GGA-PBE run on delta-WN in P-6m2 finished: average DOS within approximately ±0.2 eV of the Fermi level = 0.520 states/eV per atom, Fermi-surface average of v_F = 6.981 10⁵ m/s, G_Hill = 165.2 GPa, E_VRH = 432.3 GPa, C11 = 646.1 GPa, C12 = 187.5 GPa; vs measured: WN (phase not stated): Young's modulus = 390 GPa (single crystal)
GGA-PBEsol run on RuCoSi2 in P21, -2% biaxial strain in the (001) plane (remark: doubtful: the average over energy may be far from the value at the Fermi level itself, and can even change the other way) finished: average DOS within approximately ±0.2 eV of the Fermi level = 0.731 states/eV per atom